First-principles data

bare, unpassivated (101) surface of the anatase polymorph of TiO2, Cl atom (bonded to Si, and to Ti of the surface) of intact adsorbed Si2Cl6, surface coverage 0.86 nm⁻² by r2SCAN on r2SCAN+rVV10 geometries (remark: at best metastable, as a reacted form is lower) -> Bader effective charge of chlorine in the ground state -0.72 e, Bader charge on core-ionised Cl, counting the hole's positive charge -0.01 e, increase in the adsorbate's Bader electron population with the core hole (an overestimate of the charge transfer) 0.09